Calculated properties

Formula  Space group  System  Theory  Change in cell volume induced by one extra cobalt atom [Å3]  Change in total cell magnetisation on addition of one cobalt atom [μB]
orthorhombic TaW3  Immm  interstitial cobalt  r²SCAN  19.0  0.00